Relaxed structures from a DFT study of interstitial H near the interface of amorphous Al2O3 on ZnO(11-20)

They can include metastable forms and reference structures, such as a clean host or a free molecule. Learned potentials proposed many of the starting structures, and made any amorphous part.

A periodic cell (Al100HO278Zn128, charge -1), relaxed in HSE06:
507
Lattice="11.2082 10.4233 0 -11.2082 10.4233 0 0 0 24.4161" pbc="T T T"
Zn 7.528 13.13 0.246
Zn -3.697 13.152 0.245
O -7.262 7.173 0.498
O 3.94 7.175 0.486
O -1.532 1.75 0.574
Zn 3.835 5.169 0.59
O -3.652 10.053 0.566
O 7.558 10.053 0.566
Zn -1.657 10.215 0.576
Zn 9.554 10.214 0.579
O -1.506 12.166 0.57
Zn 3.839 15.593 0.601
O -3.658 4.612 0.693
O 1.862 4.64 0.732
O -3.657 15.064 0.689
O 1.867 15.065 0.733
Zn 1.869 2.638 0.786
O -1.74 7.294 0.811
Zn -3.583 7.939 0.799
Zn 1.989 7.922 0.762
Zn 7.629 7.931 0.792
O -9.204 9.825 0.806
O 1.998 9.821 0.802
O -7.419 12.518 0.839
O 3.781 12.514 0.817
Zn 1.865 13.064 0.773
O -1.732 17.725 0.815
Zn 1.995 18.35 0.76
Zn -1.902 5.26 0.907
Zn -7.46 10.508 0.925
Zn 3.74 10.506 0.906
Zn -1.896 15.689 0.918
O -4.482 12.524 2.144
Zn -4.57 5.201 2.248
Zn 4.829 7.827 2.238
O 6.714 12.509 2.184
Zn -0.846 12.962 2.245
Zn -0.848 2.527 2.255
O -0.813 4.53 2.345
O 4.726 4.665 2.254
O -4.528 7.2 2.331
O 6.683 7.221 2.334
Zn -6.377 7.83 2.257
O -6.336 9.819 2.338
O -0.827 9.78 2.327
O 4.868 9.819 2.316
O 10.392 9.788 2.329
Zn 1.029 10.414 2.343
Zn -4.476 10.568 2.288
Zn 6.727 10.554 2.284
O 4.729 15.067 2.269
Zn -4.57 15.637 2.257
O 1.056 1.987 2.389
Zn 1.02 5.239 2.45
O 1.113 7.194 2.414
Zn -0.742 7.827 2.415
Zn -10.161 10.418 2.357
O 1.054 12.404 2.369
Zn -6.326 13.119 2.419
Zn 4.869 13.099 2.384
O -0.8 14.965 2.352
O 1.129 17.621 2.419
Zn -0.727 18.254 2.416
Zn 1.037 15.666 2.458
Zn -3.577 13.048 3.822
O -1.739 1.968 3.915
O -3.623 4.59 3.909
Zn 3.845 5.266 3.907
O -7.292 7.196 3.892
O 3.894 7.252 3.874
O -3.586 9.762 3.857
O 7.612 9.799 3.883
O -1.706 12.394 3.904
O 3.897 12.388 3.938
Zn 7.608 13.039 3.852
O -3.624 15.029 3.913
Zn 3.878 15.643 3.944
Zn 2.058 2.585 4.002
O 1.999 4.569 3.982
Zn -1.746 5.165 3.988
O -1.714 7.147 3.986
Zn -3.586 7.788 3.953
Zn 7.622 7.807 3.959
Zn 2.026 7.851 4.017
O -9.16 9.823 3.982
O 2.011 9.824 3.982
Zn -1.736 10.418 3.954
Zn 3.897 10.397 3.954
Zn 9.481 10.411 3.954
Zn -7.28 10.451 3.987
O -7.263 12.434 3.999
Zn 2.013 12.991 3.987
O 2.028 14.974 3.984
Zn -1.751 15.598 3.997
O -1.713 17.586 3.982
Zn 2.061 18.276 4.015
O -4.436 12.299 5.4
Zn -0.792 2.56 5.543
O 4.776 4.668 5.487
Zn -4.516 5.167 5.548
Zn -6.367 7.767 5.55
Zn 4.833 7.774 5.546
Zn -4.488 10.364 5.524
Zn 6.71 10.38 5.541
O 6.708 12.37 5.508
O 4.817 14.974 5.548
O 1.07 1.954 5.584
O -0.781 4.542 5.582
Zn 1.091 5.179 5.624
O -4.501 7.143 5.58
O 1.093 7.166 5.616
O 6.706 7.184 5.58
Zn -0.783 7.789 5.601
O -6.361 9.73 5.557
O -0.802 9.772 5.58
O 4.836 9.766 5.554
O 10.43 9.771 5.565
Zn -10.112 10.402 5.602
Zn 1.066 10.401 5.604
O 1.072 12.381 5.605
Zn -0.819 12.992 5.564
Zn 4.838 12.989 5.562
O -0.756 14.975 5.572
Zn -4.531 15.602 5.57
Zn 1.104 15.593 5.612
O 1.116 17.574 5.602
Zn -0.754 18.213 5.585
Zn -6.295 13.053 5.682
O -3.567 4.511 7.147
O -3.568 9.702 7.145
Zn -3.689 13.021 7.141
Zn 7.651 12.951 7.138
O -3.481 15.057 7.141
O -1.689 1.911 7.186
Zn 2.01 2.558 7.217
O 2.032 4.545 7.228
Zn -1.694 5.133 7.225
Zn 3.926 5.157 7.193
O -7.292 7.121 7.178
O -1.693 7.113 7.214
O 3.906 7.162 7.18
Zn -3.563 7.74 7.207
Zn 7.659 7.743 7.207
Zn 2.039 7.768 7.24
O -9.201 9.708 7.201
O 7.651 9.736 7.15
O 2.022 9.753 7.203
Zn -7.316 10.332 7.173
Zn 9.521 10.347 7.225
Zn -1.733 10.396 7.224
Zn 3.899 10.361 7.175
O -7.412 12.264 7.171
O -1.754 12.375 7.188
O 3.907 12.351 7.176
Zn 2.032 12.974 7.22
H -5.424 13.689 7.178
O 2.037 14.956 7.227
Zn -1.637 15.601 7.227
Zn 3.905 15.569 7.191
O -1.658 17.592 7.214
Zn 2.041 18.165 7.238
Zn -6.262 13.017 8.657
Zn -4.514 15.547 8.732
Zn -0.751 2.505 8.81
O -0.756 4.487 8.837
Zn -4.494 5.121 8.762
Zn -6.347 7.73 8.799
Zn -0.75 7.746 8.815
Zn 4.855 7.738 8.806
O -6.349 9.69 8.768
O -0.773 9.724 8.837
O 4.851 9.729 8.777
Zn -4.468 10.3 8.8
Zn 6.731 10.322 8.789
Zn -10.092 10.37 8.824
Zn 1.086 10.37 8.825
O 6.744 12.313 8.781
Zn -0.773 12.936 8.794
Zn 4.878 12.951 8.78
O -0.733 14.919 8.847
O 4.841 14.934 8.813
Zn -0.722 18.172 8.83
O 1.12 1.926 8.874
O 4.794 4.632 8.884
Zn 1.115 5.128 8.869
O -4.475 7.095 8.855
O 1.122 7.119 8.876
O 6.731 7.13 8.853
O 10.458 9.726 8.857
O -4.402 12.233 8.874
O 1.126 12.354 8.861
Zn 1.126 15.539 8.879
O 1.143 17.526 8.886
O -3.546 4.471 10.339
Zn -7.282 10.4 10.339
O -7.191 12.384 10.336
O -3.548 14.906 10.326
O -1.636 1.822 10.447
Zn 2.142 2.542 10.449
O -1.644 7.049 10.428
O -7.246 7.094 10.437
O -3.505 9.63 10.384
O -9.142 9.714 10.403
O 2.028 9.722 10.411
O 7.693 9.669 10.37
Zn 3.895 10.35 10.376
O 3.978 12.341 10.407
Zn -3.468 12.917 10.398
Zn 7.714 12.912 10.374
Zn 3.917 15.539 10.441
O -1.646 17.488 10.429
O 2.016 4.536 10.516
Zn -1.666 5.057 10.492
Zn 3.883 5.168 10.486
O 3.938 7.157 10.458
Zn -3.514 7.677 10.469
Zn 7.692 7.697 10.458
Zn 2.069 7.756 10.47
Zn -1.645 10.252 10.547
O -1.599 12.244 10.459
Zn 2.102 12.942 10.48
O 2.048 14.936 10.507
Zn -1.675 15.489 10.485
Zn 2.104 18.173 10.466
Zn 9.569 10.248 10.551
O -6.284 9.732 11.92
O 4.924 9.737 11.944
Zn -0.579 2.361 12.007
Zn -4.408 5.068 12.015
Zn -0.575 12.792 12.026
Zn -6.318 12.917 12.023
Zn -4.411 15.494 11.998
O 1.308 1.792 12.122
O -0.695 4.335 12.09
Zn -0.754 7.608 12.087
Zn -6.333 7.738 12.064
Zn 4.876 7.74 12.086
Zn -10.001 10.235 12.133
Zn -4.389 10.221 12.058
Zn 6.816 10.216 12.063
O -4.414 12.249 12.07
O 6.793 12.249 12.051
Zn 4.881 12.901 12.075
O -0.685 14.77 12.086
O -6.318 14.941 12.119
O 4.895 14.925 12.1
Zn -0.742 18.029 12.084
Zn 1.143 5.09 12.239
O 6.733 7.061 12.247
O -0.697 9.59 12.219
Zn 1.188 10.235 12.158
O 1.308 12.209 12.158
Zn 1.156 15.51 12.227
O 1.225 17.576 12.242
O -0.684 20.016 12.213
O -4.48 7.051 12.252
O 1.212 7.156 12.251
O -3.203 4.119 13.148
O -3.2 14.55 13.139
O -1.987 6.499 13.218
O -3.149 9.251 13.205
O 8.068 9.254 13.197
O -8.543 9.409 13.22
O 2.661 9.406 13.223
O -1.98 16.928 13.215
O 2.461 4.174 13.415
O 3.749 6.779 13.426
O 9.305 11.95 13.425
O -7.483 12.03 13.35
O -1.909 11.955 13.432
O 3.728 12.025 13.394
Al -3.453 12.871 13.446
Al 7.759 12.86 13.435
O 2.463 14.594 13.41
O 3.753 17.2 13.413
Al -7.054 10.326 13.492
Al 4.148 10.319 13.52
Al 4.002 5.022 13.624
Al -3.357 7.55 13.59
Al 7.857 7.552 13.585
Al 2.285 7.754 13.589
Al -1.551 15.239 13.648
Al 4.002 15.443 13.602
Al 2.291 18.18 13.585
Al 2.172 2.396 13.707
Al -1.554 4.811 13.651
Al 2.176 12.817 13.756
Al -1.628 9.936 13.911
Al 9.589 9.937 13.907
O 0.583 2.855 14.364
O 0.211 5.535 14.354
O 0.571 13.289 14.373
O 0.212 15.963 14.355
O -5.693 9.993 14.475
O 5.515 9.979 14.491
O -0.117 0.257 14.618
O -0.123 10.682 14.618
Al -0.812 1.943 14.848
O -1.276 8.334 14.842
O -4.419 12.426 14.84
O 6.785 12.419 14.826
O -1.271 18.761 14.84
Al -0.82 12.369 14.852
O -6.295 14.635 14.88
O 4.913 14.639 14.864
O -1.682 3.696 15.08
O 1.35 8.114 15.094
O -1.69 14.129 15.084
O 1.357 18.538 15.091
Al -0.072 7.06 15.15
Al -0.068 17.488 15.151
Al 1.29 4.333 15.296
O -3.694 7.316 15.34
O 7.52 7.319 15.336
Al 1.281 14.766 15.299
Al -4.427 10.693 15.386
Al 6.785 10.688 15.389
O -2.664 10.383 15.524
O 8.547 10.384 15.522
O 2.747 5.549 15.708
Al -10.225 9.852 15.714
Al 0.976 9.851 15.713
O 2.407 10.791 15.736
O 2.74 15.972 15.711
O 2.51 2.989 15.814
O -8.794 10.785 15.751
O 2.511 13.411 15.79
Al -5.061 13.644 15.966
Al 6.148 13.64 15.953
Al 3.775 4.151 16.278
O -4.349 4.852 16.259
O -6.233 7.706 16.337
O 4.98 7.701 16.34
Al -2.24 7.803 16.276
Al 3.776 14.576 16.264
O -4.346 15.278 16.265
Al -2.235 18.23 16.274
Al -4.907 6.521 16.437
Al 6.311 6.525 16.435
O -1.073 1.822 16.61
O -0.916 6.653 16.64
O -1.08 12.248 16.613
O -0.912 17.08 16.641
Al -1.233 3.578 16.781
Al -1.238 14.004 16.785
O 0.358 4.374 16.869
Al -8.059 11.938 16.869
Al 3.153 11.935 16.859
O 4.646 13.114 16.942
O 0.358 14.795 16.877
Al 3.44 6.741 16.982
O -6.559 13.116 16.962
Al 3.437 17.167 16.98
O -4.875 10.498 17.073
O 6.336 10.496 17.075
Al -1.763 10.614 17.084
Al 9.45 10.614 17.083
O -0.129 9.736 17.211
O -0.127 20.156 17.211
O -3.937 13.173 17.365
O 7.267 13.167 17.354
O 4.536 5.373 17.486
O 4.541 15.799 17.475
Al -6.19 9.133 17.616
Al 5.02 9.13 17.614
O 1.722 6.814 17.724
O -2.51 8.788 17.686
O 8.7 8.79 17.685
O 1.721 17.242 17.725
O 3.936 10.498 17.845
Al -3.791 4.565 17.915
O -7.269 10.503 17.861
Al -3.788 14.994 17.923
Al 0.178 5.909 17.976
O -4.014 6.573 18.008
Al 0.177 16.336 17.98
O -4.01 16.998 18.009
O -2.024 4.426 18.141
O -2.019 14.858 18.148
Al -4.186 11.684 18.229
Al 7.025 11.683 18.228
O -7.353 7.911 18.395
O 3.853 7.913 18.394
O 2.149 12.032 18.441
O -9.061 12.033 18.454
O -2.535 11.16 18.621
O 8.676 11.16 18.619
O 2.769 4.161 18.889
Al -3.633 8.082 18.867
Al 7.578 8.083 18.868
Al -0.119 9.037 18.859
O 2.77 14.586 18.872
Al -0.118 19.46 18.86
Al 4.499 4.478 19.035
Al 4.497 14.91 19.03
Al 1.318 3.059 19.12
O -0.525 7.314 19.123
Al 2.342 7.661 19.138
O -5.078 9.095 19.136
O 6.131 9.093 19.135
Al 1.32 13.482 19.108
O -0.526 17.737 19.127
Al 2.343 18.089 19.139
Al -8.381 10.568 19.193
Al 2.827 10.564 19.181
O -4.952 14.593 19.238
O 6.252 14.588 19.23
O -9.588 9.257 19.301
O 1.62 9.254 19.298
O -0.346 2.394 19.371
O 0.374 4.755 19.397
O -0.344 12.821 19.365
O 0.383 15.182 19.405
Al -1.248 3.952 19.734
Al -1.243 14.38 19.739
O -4.92 11.896 19.917
O 6.287 11.895 19.913
Al -1.525 11.695 20.078
Al 9.682 11.692 20.082
O -0.825 9.959 20.195
O 10.381 9.956 20.196
O -2.57 2.778 20.301
O -2.565 13.205 20.305
Al -5.491 10.255 20.432
Al 5.718 10.254 20.429
O 2.181 6.649 20.481
O -3.063 7.729 20.488
O 8.146 7.73 20.49
Al -4.238 13.555 20.514
Al 6.966 13.554 20.509
O 2.181 17.079 20.482
Al -1.418 6.959 20.636
O 3.915 10.309 20.639
Al -1.417 17.385 20.642
Al 2.333 4.815 20.673
O -7.293 10.311 20.651
Al 2.321 15.243 20.662
O 4.193 4.732 20.779
O 4.186 15.162 20.772
O 1.76 3.056 20.888
O -1.748 5.232 20.89
O 1.765 13.479 20.875
O -1.741 15.657 20.899
O -4.338 4.373 21.795
O -0.181 7.618 21.758
O -4.573 9.649 21.817
O 6.636 9.65 21.815
O -4.33 14.799 21.801
O -0.179 18.05 21.761
O -1.066 1.188 21.965
Al -0.331 9.953 21.952
O -9.825 10.592 22.022
O 1.383 10.596 22.02
O -1.063 11.617 21.962
Al -0.329 20.371 21.953
Al 5.289 5.077 22.095
O -5.754 6.837 22.133
O 5.457 6.837 22.131
Al 1.6 7.104 22.131
Al -4.113 7.782 22.098
Al 7.097 7.783 22.098
Al 5.282 15.502 22.09
Al 1.603 17.529 22.134
Al 1.646 1.971 22.208
Al 1.65 12.399 22.197
Al -8.068 10.118 22.331
Al 3.139 10.118 22.318
O 1.837 5.288 22.361
O 1.83 15.711 22.354
Al -2.564 4.942 22.488
O -8.273 8.28 22.521
O 2.933 8.282 22.511
Al -2.56 15.369 22.498
O -7.911 11.999 22.719
O 3.304 12.001 22.7
O -2.736 6.786 22.764
O -2.732 17.216 22.767
O -2.419 3.308 23.097
O -2.42 13.733 23.11
Al -1.085 2.279 23.365
Al -6.63 7.927 23.391
Al 4.575 7.927 23.383
O -1.042 9.229 23.418
Al -1.082 12.705 23.364
O -1.038 19.654 23.424
O 0.677 2.757 23.499
Al -0.985 7.368 23.53
O 4.516 9.812 23.549
O 0.682 13.194 23.486
O -6.58 14.587 23.483
O 4.625 14.591 23.482
Al -0.98 17.794 23.535
O -0.902 5.328 23.574
O -6.691 9.811 23.561
Al -4.849 10.164 23.583
Al 6.36 10.162 23.583
O -5.087 11.995 23.601
O 6.124 11.995 23.611
O -0.901 15.755 23.579
Al -6.653 12.814 23.664
Al 4.557 12.817 23.65
Al 0.846 5.111 23.762
O -4.82 8.25 23.781
O 6.386 8.252 23.78
Al 0.847 15.531 23.761
O 0.874 7.004 23.897
O 0.878 17.426 23.899
